DFT results

monoclinic Ag2 S1 Te1 (C2, no. 5) / DFT (r2SCAN) / theoretical band gap 0.00 eV